1. TlHBr [Immm]: AFQMC cohesive energy 2.642 eV/atom
2. tetragonal ZrTiAu [I4mm]: r²SCAN phonon-limited resistivity at 300 K 27.1 μΩ cm
3. trigonal ordered PtS1.5Te0.5 [P3m1]: HSE06+D3(BJ) (remark: doubtful: it relaxed to a cell whose proportions differ from the given one's by over 8%) lowest optical phonon at the zone centre (negative if imaginary) 50.77 cm⁻¹
4. tetragonal ordered In0.4Ga0.6As [I-4m2]: SevenNet-l3i5 (machine-learned potential) volume 26.1 Å³ per atom
5. cubic ordered Ge0.5Si2.5N4 [F-43m], P = 4 GPa: r²SCAN lowest optical phonon at the zone centre (negative if imaginary) 301.5 cm⁻¹, mean lattice thermal conductivity at 300 K 91.90 W/(m K), mean lattice thermal conductivity at 300 K with a single isotope of each element 98.49 W/(m K)
6. orthorhombic Mg3SSe2 [Immm], +2% (001) biaxial strain: r²SCAN lattice constant a 3.873 Å, lattice constant b 5.488 Å, lattice constant c 11.30 Å, density 3.637 g/cm³, mean distance to the nearest neighbour 2.671 Å, shortest distance from Se to its first shell of neighbours 2.705 Å
7. cubic perovskite strontium ferrate(IV) [Pm-3m], under uniaxial strain of +3% in the [001] direction: HSE06 lowest optical phonon at the zone centre (negative if imaginary) 149.0 cm⁻¹
8. tetragonal TaIrPtNi [I-4m2]: HSE06 volume 14.2 Å³ per atom